First-principles data

HSE06 run on Rb3NaTe2 (Pmn21), carriers: holes finished: HSE06 m_h* in the lightest direction without SOC = 3.50 mₑ, heaviest-direction effective mass of holes from the HSE06 hybrid functional neglecting spin-orbit interaction = 11.55 mₑ, assured m*_DOS,h (HSE06, no SOC) = 6.27 mₑ, hole Fermi surface complexity factor (HSE06, no SOC) = 1.5, assured hole Fermi surface complexity factor (HSE06, without SOC) = 1.5, smallest direct gap between the top valence band and the next lower band near the valence band maximum (HSE06, no spin-orbit coupling) = 0.00 eV